First-principles data

Task: estimate the r2SCAN meta-GGA result for a Ga-on-Ti substitution in Ti₂N [P4₂/mnm, tetragonal].
Answer: Ga site moment, m(Ga) 0 Bohr magnetons, Ω_rel 0.9 Å³ and shortest Ga-N interatomic distance 2.12 Å